Computed values

La2SnSe in P4/mmm
functional: linear response in r²SCAN
r2SCAN electron-phonon coupling strength: 0.10

ErPtGa₅ in P4/mmm, #123
functional: linear response in r²SCAN
r2SCAN electron-phonon coupling strength: 0.60